Computed values

diamond cubic Si, Ge at an interstitial site, charge +1, spin 1/2, about C3v symmetry, nucleus: Ge with 7 Si at 2.46 to 2.71 Å, part of the defect and with the most spin by DD-PBE0 on HSE06 geometries (remark: this charge is never the stable one; probably depends on the cell's size) → local spin population from Voronoi analysis 0.152 electrons